compound, symmetry, method, remark, ΔEf [eV per atom], measured
cubic perovskite SrFeO3, Pm-3m, MS2, doubtful: it includes the strain energy of another functional's geometry, -2.2, -
trigonal TaCoMo, "P3m1, No. 156", SCAN, doubtful: it includes the strain energy of another functional's geometry, 0.1, -
rhombohedral Zr2CN, "R-3m, No. 166", LDA, -, -1.6, -
CuI, P-3m1, r2SCAN+D3(BJ), -, -0.4, CuI (F-43m): formation enthalpy -67.8 kJ/mol (298.15 K)
Ag2Ga2TeSe3, Fmm2, PBEsol, -, -0.3, -
Al2SeS, P3m1, r2SCAN, doubtful: it includes the strain energy of another functional's geometry, -0.9, -
trigonal SnSi7C8, "P3m1, No. 156", PBE, -, -0.1, -
rhombohedral AgScF4, "R-3m, No. 166", r2SCAN, -, -3.2, -